First-principles data

r2SCAN+U predicts that triclinic K₂MoSi₃O₉ (space group P1̄) has an elastic shear modulus of 40 GPa and a Young's modulus (Y) of 103 GPa.
r2SCAN gives hexagonal WRe₂C₂ (space group P6₃/mmc) an elastic shear modulus of 282 GPa and a Young's modulus (Y) of 690 GPa.
r2SCAN predicts that hexagonal Zr₇WB₁₆ (space group P6/mmm) has an elastic shear modulus of 231 GPa and a Young's modulus (Y) of 531 GPa.
r2SCAN gives tetragonal Rh₂Ir₂Pt₄P₃ (space group I4₁md) an elastic shear modulus of 77 GPa and a Young's modulus (Y) of 211 GPa.